DFT results

crystal; symmetry; functional; remark; enthalpy of mixing ΔH_mix from the Pmmm end members Pb₄S₃Se and Sn₄S₃Se [meV/atom]
Sn₂Pb₂S₃Se; Pmmm; HISS+SOC; doubtful: the cell and its end members may not have kept one structure; 7.975